First-principles data

According to an estimate of the branch point (r²SCAN), BaZnO2 (barium zinc oxide) (No. 152) has an E_CNL − EV of 2.20 eV. At the an estimate of the branch point (r²SCAN) level, In3TlSe4 (No. 97) shows an E_CNL − EV of 0.20 eV. According to an estimate of the branch point (r²SCAN+rVV10), Mg2TeSe (R3m) has an E_CNL − EV of 1.42 eV. According to an estimate of the branch point (r²SCAN), SrS3 (strontium trisulfide) (No. 51) has an E_CNL − EV of -0.31 eV.